Task: estimate the r2SCAN result for silver incorporated on the tantalum sublattice in cubic tantalum carbide (site fraction 1/27).
Answer: a 4.472 Å, average nearest-neighbor distance at the 6-coordinate dopant site 2.345 Å and per-atom volume change ΔV/V0 0.641 %

Q: What does r2SCAN give for tellurium incorporated on the phosphorus sublattice (site 1 of 2) in SrP in P-62m (site fraction 1/18)?
A: The a is 8.113 Å, the cell length c is 6.116 Å, the average distance from the dopant atom to the nearest neighboring atom is 2.795 Å and the per-atom volume change ΔV/V0 is 1.972 %.

Q: What does r2SCAN give for Mg2Y3 in P4/mmm?
A: The a is 3.762 Å, the cell length c is 20.48 Å, the mass density is 3.612 g/cm³, the average nearest-neighbor distance is 3.328 Å and the shortest interatomic contact is 3.291 Å.

Task: estimate the r2SCAN result for gallium incorporated on the tin sublattice in ScCuSnSe2Te in Cmcm (site fraction 1/6).
Answer: a 3.927 Å, cell length b 13.81 Å, cell length c 10.70 Å, average nearest-neighbor distance at the 8-coordinate dopant site 3.180 Å and per-atom volume change ΔV/V0 0.535 %

Task: estimate the r2SCAN result for Al2BP2As in I-4m2.
Answer: a 3.656 Å and cell length c 16.26 Å

Task: estimate the r2SCAN result for Tl2ZnSiTe4 in I-42m.
Answer: a 8.573 Å and cell length c 6.825 Å

Q: What does PBEsol give for manganese incorporated on the palladium sublattice (4-fold site) in Pd6Ge2S in P-62m (dopant: Mn, 5.56%)?
A: The a is 6.747 Å, the cell length c is 3.247 Å, the average nearest-neighbor distance at the 4-coordinate dopant site is 2.304 Å and the per-atom volume change ΔV/V0 is -0.515 %.

Task: estimate the PBEsol result for titanium incorporated on the vanadium sublattice in spinel Mg2VO4 (site fraction 1/4).
Answer: a 8.340 Å, average nearest-neighbor distance at the 4-coordinate dopant site 1.836 Å and per-atom volume change ΔV/V0 0.466 %

Task: estimate the r2SCAN result for cadmium incorporated on the indium sublattice (site 5 of 7) in In7P6Sb in Cm (site fraction 1/21).
Answer: a 7.298 Å, cell length b 4.213 Å, cell length c 24.58 Å, average nearest-neighbor distance at the 4-coordinate dopant site 2.681 Å and per-atom volume change ΔV/V0 -0.570 %

Task: estimate the r2SCAN result for zinc incorporated on the boron sublattice in SrB2F8 in C2/m (site fraction 1/8).
Answer: a 12.04 Å, cell length b 4.953 Å, cell length c 4.697 Å, average nearest-neighbor distance at the 4-coordinate dopant site 1.841 Å and per-atom volume change ΔV/V0 4.348 %

Q: What does r2SCAN give for nickel incorporated on the vanadium sublattice in alpha-vanadium pentoxide (site fraction 1/8)?
A: The a is 3.528 Å, the cell length b is 11.59 Å, the cell length c is 4.238 Å, the average nearest-neighbor distance at the 5-coordinate dopant site is 1.823 Å and the per-atom volume change ΔV/V0 is -2.865 %.

Task: estimate the r2SCAN result for BaLaAuTe3 in Cmcm.
Answer: a 4.588 Å, cell length b 15.18 Å and cell length c 11.87 Å

Q: What does r²SCAN+D3(BJ) give for Ga4Se3S in C2/m?
A: The a is 32.60 Å, the cell length b is 3.711 Å, the cell length c is 6.422 Å, the mass density is 4.771 g/cm³, the average nearest-neighbor distance is 2.405 Å and the β (conventional cell) is 101.1 degrees.

Q: What does r2SCAN give for Ti4InSiC2 in P-6m2?
A: The a is 3.095 Å and the cell length c is 13.44 Å.

Q: What does r2SCAN give for Cd substituting for Ga (site 1 of 4) in Ga6P2As3Sb in Pmm2 (1 in 12)?
A: The a is 3.980 Å, the cell length b is 12.16 Å, the cell length c is 5.727 Å, the average nearest-neighbor distance at the 4-coordinate dopant site is 2.601 Å and the per-atom volume change ΔV/V0 is 1.450 %.

Q: What does PBEsol give for Pb5Sn2Se7 in P-1?
A: The a is 6.053 Å, the cell length b is 7.407 Å and the cell length c is 9.575 Å.

Task: estimate the r2SCAN result for sodium incorporated on the nickel sublattice in dinickel boride in I4/mcm (site fraction 1/16).
Answer: a 4.970 Å, cell length c 4.270 Å, average nearest-neighbor distance at the 15-coordinate dopant site 2.526 Å and per-atom volume change ΔV/V0 3.061 %

Q: What does r2SCAN give for nitrogen incorporated on the boron sublattice in Pt3B2 in R-3c (site fraction 1/16)?
A: The a is 5.918 Å, the cell length c is 12.18 Å, the average nearest-neighbor distance at the 7-coordinate dopant site is 2.336 Å and the per-atom volume change ΔV/V0 is 0.329 %.

Task: estimate the HSE06 result for ZrRhAs in F-43m.
Answer: a 6.043 Å, mass density 8.100 g/cm³, average nearest-neighbor distance 2.617 Å and mean interatomic distance between arsenic and its 4 nearest neighbouring atoms 2.617 Å

Task: estimate the r2SCAN result for aluminum incorporated on the gallium sublattice in Zr5Ga2C3 in C2/m (site fraction 1/6).
Answer: a 5.782 Å, cell length b 3.338 Å, cell length c 17.00 Å, average nearest-neighbor distance at the 12-coordinate dopant site 3.175 Å and per-atom volume change ΔV/V0 0.361 %

Task: estimate the r2SCAN result for antimony incorporated on the selenium sublattice in CuGePSe in R3m (site fraction 1/13).
Answer: a 3.852 Å, cell length c 19.16 Å, average nearest-neighbor distance at the 4-coordinate dopant site 2.498 Å and per-atom volume change ΔV/V0 0.860 %

Task: estimate the HSE06 result for In2Ga2BAs5 in Cm.
Answer: a 13.25 Å, cell length b 3.980 Å, cell length c 9.843 Å, mass density 5.504 g/cm³, average nearest-neighbor distance 2.348 Å and β (conventional cell) 118.7 degrees

Q: What does r2SCAN give for CaMg3Zn in P2_1/m?
A: The a is 7.299 Å, the cell length b is 4.272 Å, the cell length c is 8.153 Å, the mass density is 2.422 g/cm³, the average nearest-neighbor distance is 2.842 Å and the β (conventional cell) is 105.8 degrees.

Task: estimate the r2SCAN result for La4InCl5 in P-1.
Answer: a 4.078 Å, cell length b 9.048 Å and cell length c 9.393 Å

Task: estimate the r2SCAN result for scandium incorporated on the yttrium sublattice in YAgCu in I4mm (site fraction 1/9).
Answer: a 3.569 Å, cell length c 9.016 Å, average nearest-neighbor distance at the 10-coordinate dopant site 2.895 Å and per-atom volume change ΔV/V0 -1.335 %

Q: What does r2SCAN give for VNi6Si in P4/mmm?
A: The a is 3.498 Å and the cell length c is 6.954 Å.

Task: estimate the HSE06 result for ZrGe2Si3N8 in Cc.
Answer: a 8.045 Å, cell length b 14.21 Å and cell length c 5.926 Å

Task: estimate the r²SCAN+D3(BJ) result for I substituting for Se (site 2 of 7) in V2Pt2SSe7 in Pm (1 in 14).
Answer: a 5.990 Å, cell length b 3.594 Å, cell length c 12.12 Å, average nearest-neighbor distance at the 3-coordinate dopant site 2.831 Å and per-atom volume change ΔV/V0 3.663 %

Task: estimate the r2SCAN result for selenium incorporated on the silicon sublattice in chalcopyrite cadmium silicon arsenide (site fraction 1/10).
Answer: a 5.932 Å, cell length c 11.09 Å, average nearest-neighbor distance at the 4-coordinate dopant site 2.627 Å and per-atom volume change ΔV/V0 1.888 %

Task: estimate the r2SCAN result for aluminum incorporated on the silicon sublattice (next to 3 Co, 5 Hf and 1 Si) in Hf3CoSi3 in C2/m (site fraction 1/18).
Answer: a 9.809 Å, cell length b 3.821 Å, cell length c 12.67 Å, average nearest-neighbor distance at the 9-coordinate dopant site 2.605 Å and per-atom volume change ΔV/V0 0.571 %

Q: What does r2SCAN give for Sn2GeSi2 in P-1?
A: The a is 4.178 Å, the cell length b is 5.967 Å and the cell length c is 11.03 Å.

Task: estimate the r2SCAN result for palladium incorporated on the copper sublattice in Au3Cu in Pm-3m (dopant: Pd, 25%).
Answer: a 4.027 Å, average nearest-neighbor distance at the 12-coordinate dopant site 2.870 Å and per-atom volume change ΔV/V0 1.201 %